DFT results

## MoHOF<sub>3</sub>* → MoOF<sub>3</sub>* + H* on Mo(110)
rev-vdW-DF2 results
Mo-H distance in the transition state (breaking bond): 2.33 Å
magnitude of the transition state's imaginary frequency (rigid slab): 535 cm-1
net Bader charge on the adsorbate in the transition state: -2.04 e
zero-point correction to the forward barrier: -0.07 eV